{"compound": "Ba2YPO6", "space_group": "Fm-3m", "method": "r2SCAN+rVV10", "remark": "without LO-TO splitting", "top optical phonon [cm-1]": 769}
{"compound": "Ba₂NH", "space_group": "R-3m, #166", "method": "HSE", "energy of formation [eV/atom]": -0.52}
{"compound": "Li₂Mo₃Ir₁₅", "space_group": "Cmcm, #63", "system": "spin polarization neglected", "method": "r²SCAN", "density [g/cm³]": 18.82, "cohesive energy [eV/atom]": 6.60, "states at Fermi level [per eV per atom]": 0.666}
{"compound": "KSbO₂", "space_group": "C2/c, #15", "method": "HSE06, of the electrons alone, at long wavelengths", "birefringence": 0.247, "refractive index": 1.815}